DFT results

orthorhombic In11 Sr3 (Immm), r²SCAN geometry, a < b < c setting | r2SCAN+SOC + Boltzmann transport with a constant mean free path (remark: not checked against measurements) | orbital contribution to the transverse MR ratio (3-axis avg., B·λ = 100 T·nm) 5.6 % | orbital contribution to the transverse MR ratio (3-axis avg., B·λ = 1000 T·nm) 110 % | three-axis-averaged longitudinal orbital magnetoresistance at Bλ = 100 T·nm 2.9 % | three-axis-averaged longitudinal orbital magnetoresistance at Bλ = 1000 T·nm 40 %
aqueous cleavage of the Si-Cl bond of Si(OSiH3)2(OH)-Cl (a cluster model of SiO2 with leftover Cl) by F⁻, 1 M etchant, 3 more waters treated explicitly, associative channel | DLPNO-CCSD(T)/CBS//B3LYP-D4 plus ωB97M-V/SMD solvation (remark: this method missed its lab check; the change with temperature is unreliable) | log₁₀(k_TST/s⁻¹) per bond (80 °C, [etchant] = 1 M) 6.4
Al-substituted polar orthorhombic Hf0.5Zr0.5O2 with Al on 6.25% of cation sites and 1.56% of the O sites vacant to compensate it, (001) film with ε_xx = ε_yy = 0% in the film plane, one Hf15Zr15Al2O63 SQS supercell, all polar units switched together via the tetragonal phase | HSE06 on r2SCAN+rVV10 geometries (remark: the tetragonal structure is distorted) | calculated bandgap energy (at the transition state) 5.20 eV
surface reaction CH3O(ads) → HCHO(ads) + H(ads) on C49-TiSi2(021) with Si termination (lattice parameters a < c < b) | rev-vdW-DF2 | transition-state C–H bond length for the bond being broken 1.59 Å | magnitude of the TS imaginary frequency with the slab atoms held fixed 753 1/cm | net Bader charge on the adsorbate in the activated complex -1.44 e | E_ZPE(TS) − E_ZPE(IS) -0.17 eV
OC(O)CC(O)CFO on the (111) surface of copper | optB88-vdW//rev-vdW-DF2 (remark: the same calculation in rev-vdW-DF2 missed its lab check; some starts fell apart, so it may be short-lived) | energy of formation from H2O(g), CH4(g), HF(g) and H2(g) 7.98 eV
O2 adsorbed on H-terminated 4H-SiC(0001), with one H on each top Si atom, adsorbed without dissociation, 1.02/nm² | rev-vdW-DF2//r2SCAN+rVV10 (remark: not checked against measurements; at best metastable, as a reacted form is lower in r2SCAN+rVV10) | energy of adsorption, negative when adsorption is favorable -0.07 eV
gas-phase reaction MoCl5 + Si(OCH3)(OSiH3)3 → Mo(OSi(OSiH3)3)Cl4 + CH3Cl, second reactant: a molecular model of a methoxy group; surface modeled: silica | transition-state theory with Eckart tunneling on PW6B95-D3(BJ)//ωB97X-D3(BJ) (remark: not checked against measurements) | log10 of the high-pressure-limit rate constant (cm³ molecule⁻¹ s⁻¹) at 100 °C -36.9 | log10 of the high-pressure-limit rate constant (cm³ molecule⁻¹ s⁻¹) at 200 °C -32.7 | log10 of the high-pressure-limit rate constant (cm³ molecule⁻¹ s⁻¹) at 300 °C -29.9 | log10 of the high-pressure-limit rate constant (cm³ molecule⁻¹ s⁻¹) at 400 °C -27.9
AlH2(EtCp) adsorbed on Al-terminated RuAl(100) | detailed balance with unit sticking on r2SCAN+rVV10//rev-vdW-DF2 (remark: the same calculation in rev-vdW-DF2 missed its lab check on binding energies) | log10 k_des (s⁻¹) at 200 °C -10.6 | log10 k_des (s⁻¹) at 300 °C -5.5 | log10 k_des (s⁻¹) at 400 °C -1.9
F on O's site in amorphous In-Ga-Zn oxide (In:Ga:Zn = 3:1:2), at an O site originally bonded to In at 2.10 Å, In at 2.18 Å, In at 2.21 Å, In at 2.27 Å, Fermi level at the conduction band minimum, against ½F2 and ½O2 | DD-PBE0 (remark: a learned potential made the glass; not checked against measurements; one site in one model) | energy of formation for charge state +1 -0.91 eV
gas-phase ion-pair formation e⁻ + Hdmae → (CH3)2NCHCH2OH⁺ + H⁻ + e⁻, parent molecule: 2-dimethylaminoethanol | CCSD(T)//ωB97X-D3(BJ) (remark: not checked against measurements) | E_th (thermochemical, 0 K) 8.51 eV
P42/nmc-phase Hf0.5Zr0.5O2 whose cation sites are 3.12% Mg and whose O sites are 1.56% vacant, the vacancies compensating the dopant, zero stress, one Zr16Hf15MgO63 special quasirandom structure (SQS) | r2SCAN+rVV10 | effective number of nearest neighbors of Mg 4.8 | mean bond length of magnesium atoms 2.084 Å | effective number of nearest neighbors of Hf 6.6 | mean bond length of hafnium atoms 2.135 Å | effective number of nearest neighbors of Zr 6.7 | mean bond length of zirconium atoms 2.155 Å
CH3O(ads) → CH3(ads) + O(ads) on NiSi(111) with mixed Ni/Si termination | harmonic transition-state theory on rev-vdW-DF2 (remark: this method missed its lab check on barriers) | base-10 logarithm of the forward reaction rate constant in s⁻¹ at 200 °C -2.1 | base-10 logarithm of the forward reaction rate constant in s⁻¹ at 300 °C 0.7 | base-10 logarithm of the forward reaction rate constant in s⁻¹ at 400 °C 2.6 | log10 of the backward rate constant in site⁻¹ s⁻¹ at 300 °C and unit coverages -11.5
L10 PdZn (P4/mmm) | RPBE (remark: not checked against measurements) | ρ₀λ product along a (constant mean free path approximation) 15.3 ×10⁻¹⁶ Ω m² | product of bulk resistivity and electron mean free path for current along c, with constant mean free path 7.63 ×10⁻¹⁶ Ω m² | direction-averaged ρ₀λ product (constant mean free path approximation) 11.5 ×10⁻¹⁶ Ω m²
gas-phase reaction AlCl3(CO) → AlCl3 + CO | CCSD(T)//PBE0-D3(BJ) | ΔH_diss(298 K) of the bond 45.1 kJ mol⁻¹
interstitial O in amorphous In-Ga-Zn oxide (In:Ga:Zn = 2:1:3), at a site where it rests at charge 0 as a peroxide ion, with O bonded to Zn at 1.95 Å, Zn at 2.13 Å, In at 2.24 Å, and O bonded to Zn at 2.02 Å, Ga at 2.16 Å, Zn at 2.47 Å | r²SCAN (remark: a learned potential made the glass; not checked against measurements, and a related check on crystals missed; one site in one model; includes a lasting rearrangement of the glass) | transition level (0/2-) above E_v 0.66 eV
Ga1 P1, In(Ga), neutral, defect concentration 1 × 10²⁰ cm⁻³ | HSE06 (partly with r2SCAN force constants) + T-matrix and Boltzmann transport (remark: the same calculation in r2SCAN missed its lab check) | lattice thermal conductivity at 300 K with a boundary scattering length of 20 nm 7.03 W m-1 K-1 | lattice thermal conductivity at 300 K with a boundary scattering length of 100 nm 15.8 W m-1 K-1 | lattice thermal conductivity at 300 K with a boundary scattering length of 1000 nm 31.9 W m-1 K-1
gas-phase dissociative ionization e⁻ + SnMe3F → SnMe3⁺ + F + 2 e⁻ | CCSD(T)//ωB97X-D3(BJ) (remark: not checked against measurements) | E_th (thermochemical, 0 K) 11.75 eV
interstitial F at the coincidence interface of Al-terminated θ-CuAl2(001) with TiN(001), one impurity atom per 0.72 nm², near-coincidence match of 1:4 surface cells, in-plane rotation 0°, misfit accommodated by straining TiN 0.3% and 0.3% | PBEsol (remark: the same calculation in r2SCAN missed its lab check; an idealized interface, with no sites tried inside the TiN) | Rice-Wang ΔW_sep per solute, solute retained on the cleaved TiN surface (< 0 embrittling) -0.44 eV
the reactant complex of the gas-phase protolysis Rh(acac)(cod) + N2H4 → Rh(NH2NH)(cod) + Hacac, singlet; Hacac: acetylacetone (enol), acac: acetylacetonate, cod: 1,5-cyclooctadiene | ωB97X-D3(BJ) | hydrogen–oxygen distance for the bond that the reaction forms 2.33 Å | Mayer bond order of the new H–O bond made by the reaction 0.00
amorphous SiO2 with 4.1 OH per nm², etch step (*O)Si(OH)3 + H2O(g) + H2O(g) → *OH + H2O(g) + Si(OH)4(g) (H2O breaking the last Si-O back bond, with a second H2O as the proton's relay; once the site has reacted with 2 H2O), at the Si that starts bonded to O at 1.61, O at 1.61, O at 1.63 and O at 1.65 Å, whose 1.63 Å bond breaks, 1.45 nm² cell | RPBE//r2SCAN+rVV10 (remark: not checked against measurements; one patch of a glass that a learned potential made; one site of one small amorphous model; the surface is metastable, as it has a lower form) | E_coads (both molecules before reaction, negative when bound) -0.39 eV | E_rxn (non-interacting products minus non-interacting reactants) -0.09 eV | ΔE (separated reactants → adsorbed products) -0.29 eV | E(both gaseous products desorbed) − E(both adsorbed) 0.20 eV
an α-In2Se3-type monolayer of In2S3, relaxed from a polar start, fourfold metal below and sixfold above | r2SCAN+rVV10 (remark: another form is lower than the polar one) | lattice constant 3.870 Å
Al2O3 (amorphous, initially bare) after HF adsorption to a surface coverage of 9.9 per square nanometer, removal of one surface atom as AlF3(g), surface area of 1.11 nm² per cell | rev-vdW-DF2//r2SCAN+rVV10 (remark: not checked against measurements; a rebuilt layer, which a real surface needn't reach; an upper bound; one patch of a glass that a learned potential made; the slab may be too thin) | removal energy of the most easily removed site found, with surface species providing any ligands 4.08 eV
amorphous 2:1:1 indium-gallium-zinc oxide, O atom (bonded to 1 In, 1 Ga and 1 Zn; 2.60 Å from the defect) at interstitial H (charge +1; as a hydroxyl; nearest metals Ga at 2.4 Å, In at 2.7 Å, In at 2.8 Å, Ga at 2.9 Å and Zn at 3.0 Å) | r²SCAN (remark: not checked against measurements; a learned potential made the glass; without the cell's charged background, about 0.2 eV higher per unit of positive charge; with the core hole its sign may differ) | O 1s binding energy shift in the initial-state approximation, relative to the O mean in the pristine film 0.15 eV | defect-induced initial-state shift in the O 1s binding energy of the same atom -0.05 eV
gaseous Nb(OMe)2⁺, triplet, cation of: dimethoxoniobium | ωB97X-D3(BJ) | centre-to-ligand Nb–O distance 1.847 Å | bond angle ∠(O–Nb–O) 180 °